formula & symmetry & method & result \\
\hline
Al4As2O9 & No. 55 & r²SCAN & averaged Al self-IFC 382 N/m; averaged As self-IFC 370 N/m; averaged O self-IFC 284 N/m \\
CuAu-ordered copper indium selenide & - & r²SCAN+rVV10 & averaged Cu self-IFC 62 N/m; averaged In self-IFC 136 N/m; averaged Se self-IFC 132 N/m \\